Calculated properties

| Crystal | Space group | Functional | Lowest ω_opt(Γ) (< 0 if imaginary) [cm-1] |
|---|---|---|---|
| Ta2Al3Sn | Fmmm | PET-MAD-S 1.6 (machine-learned potential) | -32.79 |
| trigonal SrMgCu2Hg2 | P-3m1 | PET-OMAD-S (machine-learned potential) | 49.08 |